Calculated properties

formula  space group  case  functional  result
CuPS  #62  -  the study of doping limits (r2SCAN, against HSE06's band edges)  n-type Fermi-level pinning position below the conduction band edge -0.20 eV; p-type doping limit above the VBM -1.56 eV; min(n-type doping limit below CBM, p-type doping limit above VBM) -1.56 eV
YCrB2O6  #148  -  r2SCAN+U  B_0 177 GPa
Mg3Pd3Au2  Pbam  -  r²SCAN  shear modulus 45 GPa; elastic modulus 120 GPa
MgTeO4  #14  -  r²SCAN  interband spacing to the next-higher band at the electron band edge 3.27 eV; smallest separation ΔE_min to the next band for near-edge hole states 0.23 eV; lowest hole effective mass in any crystal direction 1.64 mₑ; hole effective mass in the heaviest direction 3.04 mₑ; absolute VBM offset between spin channels 0.00 eV; energy separation to the next band at the valence band maximum 0.30 eV
In2AsSe  P4/mmm  (100) surface  r²SCAN  workfunction 4.22 eV
LaKGeS4  #4  -  r²SCAN  average volume per atom 27.2 Å³ per atom
Sc4C3  #220  B in an interstitial position  r²SCAN  B–host binding energy for a single guest atom -1.72 eV; excess volume of the cell with one added B atom over the pristine cell 15.4 Å^3; Δμ_tot of the cell upon incorporation of a single B atom 1 μB
Ga2TeS2  I41md  -  r²SCAN  optical dielectric constant calculated with r2SCAN 6.01
pucherite (VBiO4)  -  -  r²SCAN  E_f -2.11 eV per atom
VBa2O4  #14  -  r²SCAN  computed band gap 0.58 eV
Tb5HgSe4  I4/m  (310) surface  r2SCAN+rVV10  workfunction 3.09 eV
(110) CdAg4Tb surface  #216  -  r²SCAN  surface formation energy 1.07 J/m^2
(121) perovskite ScYO3 surface  -  -  r2SCAN+U+rVV10  IP 6.44 eV
RuCs2O4  #62  -  r²SCAN  largest atomic magnetic moment 0.79 μB; magnetisation μ_0M 0.00 T; energy change from FM to the most stable non-FM ordering -3 meV per magnetic atom
CdAgLaAs2  #156  -  r2SCAN+rVV10  B_0 73 GPa
InCd2AgSe4  #121  neutral Cd vacancy defect  r2SCAN+rVV10  total magnetic moment difference (cell with one vacancy minus perfect cell) 0.00 μB